Calculated properties

Task: estimate the GGA-PBEsol result for perovskite-type CaTiO₃ with 2 Ca replaced by K and 1 O removed, per 8 formula units (Pm-symmetry configuration, lowest in energy of those found, stress σ = 0, pseudocubic directions with c ≥ b ≥ a) (remark: the same calculation in r2SCAN+rVV10 missed its lab check; the perovskite cell's tilts and polarity may come from its cation order; the cell is polar, so this may be a frozen ferroelectric's response).
Answer: soft TO mode frequency for E ∥ a 44 1/cm, soft-mode frequency along the b axis 99 1/cm, soft TO mode frequency for E ∥ c 73 1/cm, Δε_soft/ε_ion along a 0.89, soft-mode fraction of the ionic dielectric tensor component ε_ion,bb 0.40 and Δε_soft/ε_ion along c 0.22

Task: estimate the HSE06 on r²SCAN geometries result for C-doped InSb (F-43m, 9.0×10²⁰ cm⁻³, 6.25% of Sb sites substituted) (regular array of uncharged dopant atoms, r2SCAN+rVV10-optimized cell of the undoped host, spin-orbit effects omitted) (remark: not checked against measurements).
Answer: number of delocalised holes introduced per dopant 1 and calculated undoped host band gap 0.320 eV

Q: What does HSE06 on r²SCAN geometries give for the metal atom (of those within 4 Å) whose 1s level changes most at interstitial H (charge +1) in In-Ga-Zn oxide (amorphous, 3:1:2 metal atomic ratio) (remark: such values missed their lab check; a learned potential made the glass; some sites include a lasting rearrangement of the glass)?
A: The average magnitude of C_Q(⁶⁷Zn) over 11 such Zn sites is 22.5 MHz, the ⁶⁷Zn NMR quadrupolar coupling magnitude abs(C_Q), lowest of 11 Zn sites is 8.0 MHz, the largest absolute ⁶⁷Zn NQCC (C_Q) of 11 sites with Zn in that position is 27.8 MHz, the SD (1σ) of abs(C_Q) for ⁶⁷Zn over 11 Zn sites is 5.9 MHz, the site-averaged ⁶⁷Zn quadrupolar coupling magnitude abs(C_Q) over 7 sites bonded to 4 O is 24.6 MHz and the site-averaged ⁶⁷Zn quadrupolar coupling magnitude abs(C_Q) over 4 sites bonded to 5 O is 18.9 MHz.

Task: estimate the RPBE//rev-vdW-DF2 result for the reaction 2 Ni(acac)2(g) + 13/2 [AlH(CH3)2]2(g) → Ni2Al3(s) + 4 Al(acac)(CH3)2(g) + 6 Al(CH3)3(g) + 13/2 H2(g) (acac: acetylacetonate) (remark: this method missed its lab check, putting depositions too far uphill).
Answer: electronic contribution to the reaction energy -7.66 eV, Gibbs free energy of reaction at 200 °C and 1 bar partial pressure of each gas -13.28 eV, Gibbs free energy of reaction at 300 °C and 1 bar partial pressure of each gas -14.35 eV and Gibbs free energy of reaction at 400 °C and 1 bar partial pressure of each gas -15.44 eV

Task: estimate the result of a mean-field microkinetic model on r²SCAN+rVV10//rev-vdW-DF2 (worse than guessing on published processes) for thermal ALD of Mo₃Si onto the Si-terminated Mo₃Si(110) substrate from Mo((CH₃)₃CN)2(N(CH₃)₂)2, then Si₃H₈ (doses: 10 Pa for 2 s then 100 Pa for 10 s, with 5 s purges) (remark: this model missed its lab check; growth from the precursor alone may be false; the model has no sink for the precursor's carbon, so any that stays limits growth; saturation is unsure, as dense layers rebuild the surface; unlimited, CVD-like growth from an endless supply of gas, off the film's composition, with solid Si3N4 favoured; the precursor alone deposits more if its residues can form a compound).
Answer: net GPC (Mo, 400 °C) 1.5 atoms/nm² and net GPC (Si, 400 °C) 3.1 atoms/nm²

Task: estimate the r²SCAN result for Bi_N in TaN (tantalum(III) nitride) (No. 189).
Answer: Bi Bader charge -0.74 e, Bi magnetic moment 0 μ_B, relaxation volume ΔV_rel 24.7 Å3, minimum Bi-Ta distance 2.46 Å and minimum Bi-N distance 2.84 Å

Task: estimate the r²SCAN result for a Ga atom (bonded to 4 O; 3.34 Å from the defect) at interstitial H (charge -1; as a hydroxyl; nearest metals Ga at 2.4 Å, Ga at 2.5 Å, Ga at 2.7 Å, Ga at 3.3 Å and Ga at 3.3 Å) in Ga₂O₃ (amorphous) (remark: such values missed their lab check; a learned potential made the glass; metals trap two of the electrons; includes a lasting rearrangement of the glass).
Answer: quadrupole interaction constant C_Q of the ⁷¹Ga nucleus -19.1 MHz and ηQ 0.07

Task: estimate the HSE06 result for Hf_Si–Oᵢ in alpha-quartz silicon(IV) oxide (lowest-energy structure taken separately for each charge) (remark: not checked against measurements).
Answer: relaxation volume for q = -1, EF at the VBM 32.5 Å3 and V_rel (q = -1, EF = CBM) 15.7 Å3